At the transition-state theory on r2SCAN+rVV10 (no better than guessing on published processes) level, the initial uptake of tricarbonyl(trimethylenemethane)ruthenium with no inhibitor on Si0.5Ge0.5(100)-(2×1), with one H on each dimer atom versus amorphous SiO2 with 4.1 OH per nm² (under 10 Pa of precursor) (remark: this method missed its lab check on sticking probabilities; first steps on ideal surfaces, not a film's selectivity; one patch of a glass that a learned potential made; the reference surface relaxed to a lower form; the slab has a lower form; this approach missed its lab check on selectivity; uptake on H-terminated SiGe is rough) shows a log10 of the uptake rate on H-terminated SiGe over that on SiO2 (150 °C) of -10.0.